DFT results

formula; case; functional; Zn-N separation at the saddle point for the dissociating bond [Å]; magnitude of the imaginary vibrational wavenumber at the saddle point, slab kept rigid [cm⁻¹]; total net Bader charge of the adsorbed species in the TS geometry [e]; zero-point energy correction to the forward activation energy [eV]
the reaction Zn(dmap)* → Zn* + dmap* on Cu(111); dmap: 1-dimethylamino-2-propoxide; rev-vdW-DF2; 3.00; 45; -0.37; -0.04